Calculated properties

Calculations on ordered Mg0.25Zn1.75SO in No. 8 with r²SCAN yield a mean distance from O to its 4 nearest neighbours of 2.009 Å and a mean distance from S to its 4 nearest neighbours of 2.325 Å. With HSE, we obtain for Cl1 La1 O2 Pb1 in No. 11 a mean distance from O to its 4 nearest neighbours of 2.367 Å. Calculations on O3 S3 Ti4 in No. 5 with GGA-PBEsol yield a mean distance from O to its 4 nearest neighbours of 2.062 Å and a mean distance from S to its 4 nearest neighbours of 2.410 Å. Calculations on ordered Mg0.5CdZn0.5SO in No. 6 with HSE yield a mean distance from O to its 4 nearest neighbours of 2.102 Å and a mean distance from S to its 4 nearest neighbours of 2.476 Å. With HSE, we obtain for ordered Mg0.25Cd0.5Zn0.25O in No. 6 a mean distance from O to its 4 nearest neighbours of 2.089 Å. Calculations on Al1 Cu1 O1 S1 in No. 10 with r²SCAN yield a mean distance from O to its 4 nearest neighbours of 2.046 Å and a mean distance from S to its 4 nearest neighbours of 2.345 Å.